## ScAl7N8 in Cm, interstitial Na, an ordered alloy
r2SCAN with HSE06 band edges + a polaron self-interaction correction results
remark: a lower state may be missing; such peaks were too low in GaN
PL peak position for radiative hole capture by the 0 charge state: 4.16 eV

## corundum-type Ga2O3, point defect As_O
r2SCAN with HSE06 band edges results
remark: such peaks were too low in GaN; this method missed its lab check on levels
PL peak position for radiative hole capture by the -1 charge state: 2.44 eV

## alpha-Si3N4 in P31c, Pt on Si's site, on the 6c site with 4 N neighbours at a mean 1.74 Å
r2SCAN with HSE06 band edges results
remark: such peaks were too low in GaN
peak emission energy E_em for electron capture at charge 0 (if radiative): 2.71 eV

## ZnSe, point defect Fe_Zn
r2SCAN with HSE06 band edges results
remark: such peaks were too low in GaN; this method missed its lab check on levels
peak emission energy E_em for electron capture at charge +1 (if radiative): 1.44 eV

## baddeleyite (ZrO2), point defect Ta_Zr
r2SCAN with HSE06 band edges + a polaron self-interaction correction results
remark: such peaks were too low in GaN; this method missed its lab check on levels
PL peak position for radiative hole capture by the 0 charge state: 3.59 eV

## B-Nb2O5, point defect Mo_Nb
r2SCAN with HSE06 band edges results
remark: such peaks were too low in GaN
PL peak position for radiative hole capture by the 0 charge state: 2.37 eV

## tetragonal PbTiO3 in P4mm, N on O's site, on the 2c site with 2 Ti neighbours at a mean 1.97 Å
r2SCAN with HSE06 band edges results
remark: such peaks were too low in GaN; this method missed its lab check on levels
peak emission energy E_em for electron capture at charge 0 (if radiative): 1.45 eV

## 3R-MoS2 in R3m, Sb on Mo's site
r2SCAN+rVV10 with HSE06 band edges results
remark: such peaks were too low in GaN; this method missed its lab check on levels
peak emission energy E_em for electron capture at charge 0 (if radiative): 1.08 eV